ωB97M-V/SMD//B3LYP-D4 with no outer waters gives the [SnCl2(OH)]⁻ anion in water (trigonal pyramidal, singlet) a q_IAO(Sn) of 0.87 e, a mean IAO charge of the coordinated chlorine atoms of -0.62 e, a net charge of the coordinated OH group in the intrinsic atomic orbital basis of -0.63 e and a net atomic charge of the most positive H from IAO population analysis of 0.370 e. ωB97M-V/SMD//B3LYP-D4 with no outer waters gives the [SnCl(OH)2]⁻ anion in water (trigonal pyramidal, singlet) a q_IAO(Sn) of 0.94 e, an intrinsic atomic orbital (IAO) partial charge of the Cl ligand of -0.66 e, a mean IAO fragment charge per hydroxido ligand of -0.64 e and a net atomic charge of the most positive H from IAO population analysis of 0.373 e. ωB97M-V/SMD//B3LYP-D4 with no outer waters gives [SnCl4(H2O)2](aq) (octahedral, singlet) a q_IAO(Sn) of 1.45 e, a mean IAO charge of the coordinated chlorine atoms of -0.46 e, a mean q_IAO per H₂O ligand of 0.20 e and a net atomic charge of the most positive H from IAO population analysis of 0.449 e. ωB97M-V/SMD//B3LYP-D4 with no outer waters predicts that aqueous [Sn(NH3)4]²⁺ (distorted seesaw, singlet) has a q_IAO(Sn) of 1.06 e, a mean IAO partial charge per coordinated ammonia molecule of 0.24 e and a net atomic charge of the most positive H from IAO population analysis of 0.350 e.